Simulation summary

## reduced-density amorphous InGaZnO₄ (ρ = 5.24 g cm⁻³), Ga atom (bonded to 4 O; to 5 O without the defect; 2.85 Å from the defect) at an O vacancy holding two H (charge +2; as one H on metal and a hydroxyl; the missing O was bonded to 2 In and 1 Ga; nearest metals Ga at 1.8 Å, In at 2.3 Å, In at 2.4 Å, Ga at 3.2 Å and In at 3.4 Å)
r2SCAN results
remark: such values missed their lab check; a learned potential made the glass
⁷¹Ga QCC (C_Q): 27.3 MHz
electric field gradient asymmetry parameter: 0.11

## Ga₂O₃ in the amorphous state, Ga atom (bonded to 4 O; 2.64 Å from the defect) at interstitial H (charge -1; as a hydroxyl; nearest metals Ga at 2.5 Å, Ga at 2.6 Å, Ga at 2.6 Å, Ga at 2.7 Å and Ga at 3.0 Å)
HSE06 on r²SCAN geometries results
remark: such values missed their lab check; a learned potential made the glass; metals trap two of the electrons, and in HSE06 such forms are almost never as stable as charge +1
⁷¹Ga QCC (C_Q): -15.4 MHz